First-principles data

HISS predicts that In3AlPAs3 [R3m] (remark: without LO-TO splitting) has a maximum zone-center phonon frequency (no LO-TO splitting) of 378 cm⁻¹.
r2SCAN+SOC predicts that tungsten niobium carbide (WNb2C3) [Cm] has an electronic density of states near the Fermi level (within about 0.2 eV) of 0.598 states/eV per atom.
MACE-MPA-0 (machine-learned potential) predicts that C2NTaZr2 [I4/mmm] (remark: without LO-TO splitting) has a maximum zone-center phonon frequency (no LO-TO splitting) of 574 cm⁻¹.
LAK predicts that BaIrO6Si [P312] has a highest spin magnetic moment among all atomic sites of 1.698 μ_B.
DFT-HSE06 gives tungsten molybdenum tantalum carbide (WMoTaC3) [P-6] a ΔEf of -0.21 eV per atom.
PET-MAD-S 1.6 (machine-learned potential) predicts that LiMoOsGa [F-43m] (remark: without LO-TO splitting) has a maximum zone-center phonon frequency (no LO-TO splitting) of 418 cm⁻¹.
PET-OMAD-S (machine-learned potential) gives SrCaIr4Ge4 [Cmmm] a GH of 66.16 GPa, a Young's modulus (Voigt–Reuss–Hill average) of 167.0 GPa, a highest zone-center phonon frequency of the computed cell of 266.4 cm⁻¹, an energy relative to the composition-weighted average of SrIr2Ge2 and CaIr2Ge2 in their I4/mmm forms of 2.913 meV/atom, a VRH Poisson's ratio of 0.262 and an aggregate compressional wave velocity VP of 4.341 km s⁻¹.
DFT-HSE06 gives Ag2GeS2Te [Cmc2_1] a ΔEf of -0.25 eV per atom.